First-principles data

Calculations on Al-O bond breaking by HCl(aq) in Al$_{2}$O$_{3}$ modeled as an Al(OH)F(H$_{2}$O)-OAl(OH)$_{2}$(H$_{2}$O) cluster (with 3 extra waters treated explicitly, 1 mol L⁻¹ preassembled etchant, metal first coordinates the incoming group) with PBE0-D3(BJ)/SMD//B3LYP-D4 (remark: this method missed its lab check; the change with temperature is unreliable; the metal has fewer neighbors than in many solids, so may react far more easily than its film; the metal may hold too few waters; ωB97M-V's barriers on metals are below measured ones; forms with a further bridge, which can be much lower, were left out) yield a log10 of the pseudo-first-order Eyring rate constant per bond in s⁻¹ at 80 °C and 1 mol/L preassociated etchant of 2.9.
Calculations on the aqueous cleavage of the Si-Cl bond of Si(SiH3)3-Cl (a cluster model of silicon after a halogen's etch) by HO2⁻ (keeping its O-O bond) (with 3 extra explicit water molecules and 1 M etchant, via an associative route) with r2SCAN-D4/SMD//B3LYP-D4 (remark: this method missed its lab check; the change with temperature is unreliable; rough, as its top isn't a saddle) yield a log10 of the reaction rate per bond in 1/s from the Eyring equation at 80 °C with 1 M etchant of 9.0.
With PBE0-D3(BJ)/SMD//B3LYP-D4, we obtain for the aqueous cleavage of the Si-N bond of Si(OH)3-NHSi(OH)3 (a cluster model of silicon nitride) by H2F3⁻ (3 further explicit waters, etchant at 1 mol/L, associative path) (remark: this method missed its lab check; the change with temperature is unreliable; ωB97M-V's Si-N barriers are far below those from measured etch rates) a log10 of the reaction rate per bond in 1/s from the Eyring equation at 80 °C with 1 M etchant of 5.1.
Calculations on the breaking of the boron–oxygen bond of B(OH)F–OSi(OH)$_{3}$, a molecular model of borosilicate glass, by H$_{3}$PO$_{4}$ together with the H$_{3}$O⁺ ion in water (1 M pre-complexed etchant, +3 explicit H2O, associative route) with ωB97M-V/C-PCM//B3LYP-D4 (remark: this method missed its lab check; the change with temperature is unreliable) yield a log10 of the pseudo-first-order Eyring rate constant per bond in s⁻¹ at 80 °C and 1 mol/L preassociated etchant of 3.3 and a log10 of the pseudo-first-order Eyring rate constant per bond in s⁻¹ at 160 °C and 1 mol/L preassociated etchant of 3.2.
Calculations on the aqueous cleavage of the Sc-O bond of Sc(OH)2(H2O)-OSc(OH)2(H2O) (a cluster model of Sc2O3) by water (3 further explicit waters, in pure water, hydrolysis) with r2SCAN-D4/SMD//B3LYP-D4 (remark: this method missed its lab check; the change with temperature is unreliable; the metal has fewer neighbors than in many solids, so may react far more easily than its film; the metal may hold too few waters; ωB97M-V's barriers on metals are below measured ones; forms with a further bridge, which can be much lower, were left out) yield a common logarithm of the transition-state theory (TST) rate per bond per second in pure water at 80 °C of 8.2 and a common logarithm of the transition-state theory (TST) rate per bond per second in pure water at 160 °C of 8.9.
With ωB97M-V/C-PCM//B3LYP-D4, we obtain for the oxidation of the In–As bond in the InAs cluster model In(OH)$_{2}$(H$_{2}$O)-AsH$_{2}$ by Br$_{2}$ in aqueous solution (stepwise oxidation mechanism, 3 additional explicit waters, etchant concentration 1 mol/L) (remark: this method missed its lab check; the change with temperature is unreliable; rough, as its top isn't a saddle; the metal has fewer neighbors than in many solids, so may react far more easily than its film; the metal may hold too few waters; ωB97M-V's barriers on metals are below measured ones) a log10 of the reaction rate per bond in 1/s from the Eyring equation at 80 °C with 1 M etchant of 12.6.
Calculations on the aqueous cleavage of the Si-O bond of SiF-O at a bridgehead of the cage Si(OSiH2O)3SiH (a cluster model of SiO2) by F⁻ (3 further explicit waters, etchant at 1 mol/L, associative path) with ωB97M-V/C-PCM//B3LYP-D4 (remark: this method missed its lab check; the change with temperature is unreliable) yield a log10 of the reaction rate per bond in 1/s from the Eyring equation at 80 °C with 1 M etchant of 4.0.
With ωB97M-V/C-PCM//B3LYP-D4, we obtain for the Si(OH)-NH + F⁻ reaction (aq, Si–N cleavage, corner site of the Si$_{4}$(NH)$_{6}$ cage model of silicon nitride, other corners bearing H) (with 3 extra explicit water molecules and 1 M etchant, via an associative route) (remark: this method missed its lab check; ωB97M-V's Si-N barriers are far below those from measured etch rates) a log10 of the reaction rate per bond in 1/s from the Eyring equation at 25 °C with 1 M etchant of 3.0.
With LC-ωPBE-D3(BJ)/SMD//B3LYP-D4, we obtain for the aqueous cleavage of the Ti-O bond of TiF$_{3}$-OSi(OH)$_{3}$ (a cluster model of a silicate of Ti) by water (hydrolysis in pure H₂O, 3 explicit waters in addition to the reactants) (remark: this method missed its lab check; the change with temperature is unreliable; rough, as its top isn't a saddle; the metal has fewer neighbors than in many solids, so may react far more easily than its film; the metal may hold too few waters; ωB97M-V's barriers on metals are below measured ones; forms with a further bridge, which can be much lower, were left out) a common logarithm of the transition-state theory (TST) rate per bond per second in pure water at 80 °C of 7.7 and a common logarithm of the transition-state theory (TST) rate per bond per second in pure water at 160 °C of 8.8.
Calculations on the cleavage by aqueous HCl of the Ti–N bond in a TiF$_{3}$-NH$_{2}$ cluster modeling the oxidized surface of titanium nitride (with 3 extra waters treated explicitly, 1 mol L⁻¹ preassembled etchant, metal first coordinates the incoming group) with r2SCAN-D4/SMD//B3LYP-D4 (remark: this method missed its lab check; the change with temperature is unreliable; the metal has fewer neighbors than in many solids, so may react far more easily than its film; the metal may hold too few waters; ωB97M-V's barriers on metals are below measured ones) yield a log10 of the pseudo-first-order Eyring rate constant per bond in s⁻¹ at 80 °C and 1 mol/L preassociated etchant of 4.1.
With LC-ωPBE-D3(BJ)/SMD//B3LYP-D4, we obtain for the aqueous cleavage of the Ta-O bond of TaO(OH)2-OTaO(OH)2 (a cluster model of Ta2O5) by two HF (3 further explicit waters, etchant at 1 mol/L, its parts already together, a path on which the metal first binds the new group) (remark: this method missed its lab check; rough, as its top isn't a saddle; the metal has fewer neighbors than in many solids, so may react far more easily than its film; the metal may hold too few waters; ωB97M-V's barriers on metals are below measured ones; forms with a further bridge, which can be much lower, were left out) a log10 of the pseudo-first-order Eyring rate constant per bond in s⁻¹ at 25 °C and 1 mol/L preassociated etchant of 0.5.
Calculations on the oxidation of the Si–Ge bond in SiH(GeH$_{3}$)$_{2}$-GeH$_{3}$ (a cluster model of SiGe) by aqueous H$_{2}$O$_{2}$ in the presence of HF (3 extra explicit H2O, preassociated etchant at 1 mol/L, multistep oxidation) with LC-ωPBE-D3(BJ)/SMD//B3LYP-D4 (remark: this method missed its lab check; the change with temperature is unreliable; ωB97M-V's barriers for Ge and SiGe are far above those from measured etch rates) yield a log10 of the pseudo-first-order Eyring rate constant per bond in s⁻¹ at 80 °C and 1 mol/L preassociated etchant of -12.2.